First-principles data

paraelectric lithium metaniobate, -3% biaxial strain parallel to (0001) by HSE06@PBE → calculated lowest direct bandgap 4.806 eV [observed: unstrained LiNbO3 (R3c): smallest direct gap = 3.8 eV (single crystal, optical absorption)]
rhombohedral ordered In0.5Ga0.5AlS3 (No. 146) by PBE → calculated lowest direct bandgap 1.468 eV